Simulation summary

Task: estimate the rev-vdW-DF2 result for NbI5 on Si-terminated NbSi2(10-12) (remark: some starts fell apart, so it may be short-lived).
Answer: shortest interfacial Nb–Si bond, adsorbate Nb to surface Si 2.55 angstrom, shortest adsorbate-surface Nb-Nb bond length 3.37 angstrom, shortest interfacial I–Nb bond, adsorbate I to surface Nb 2.84 angstrom, shortest interfacial I–Si bond, adsorbate I to surface Si 2.58 angstrom and length of the longest Nb-I bond within the adsorbed species 3.06 angstrom